{"formula": "Sc5Bi4Te", "sg": "I4/m", "case": "(110) surface, 13.2 Å film", "xc": "DFT (PBEsol)", "density of states within about 0.2 eV of the Fermi level [states/eV per atom]": 0.307}
{"formula": "ordered Ag3In0.5Al0.5", "sg": "R-3, rhombohedral", "xc": "r2SCAN+SOC", "density of states within about 0.2 eV of the Fermi level [states/eV per atom]": 0.232}
{"formula": "WIrCo2", "sg": "Cmcm, orthorhombic", "case": "(010) surface, film 8.9 angstroms in thickness", "xc": "HSE06 hybrid DFT", "density of states within about 0.2 eV of the Fermi level [states/eV per atom]": 0.420, "spin polarisation near the Fermi level [%]": -19.08, "largest spin moment on one atom [μB]": 1.854}
{"formula": "FrRbO4", "sg": "C2/m", "case": "(010) surface, 4.3 Å film", "xc": "DFT (PBEsol)", "density of states within about 0.2 eV of the Fermi level [states/eV per atom]": 1.826}
{"formula": "TiPdNiAu", "sg": "I-4m2, tetragonal", "case": "(100) surface, film 5.8 angstroms in thickness", "xc": "MS-B86bl", "density of states within about 0.2 eV of the Fermi level [states/eV per atom]": 0.906}
{"formula": "TiW2NbO8", "sg": "Cmm2, orthorhombic", "case": "(010) surface, film 10.3 angstroms in thickness", "xc": "OFR2", "density of states within about 0.2 eV of the Fermi level [states/eV per atom]": 0.419}
{"formula": "YSc2PtGa3Ge2", "sg": "Amm2, orthorhombic", "case": "(010) surface, film 5.9 angstroms in thickness", "xc": "r2SCAN+SOC", "density of states within about 0.2 eV of the Fermi level [states/eV per atom]": 0.321}
{"formula": "LaNiRhSn2", "sg": "P4/nmm, tetragonal", "case": "(100) surface, film 8.8 angstroms in thickness", "xc": "r2SCAN+rVV10", "density of states within about 0.2 eV of the Fermi level [states/eV per atom]": 0.701}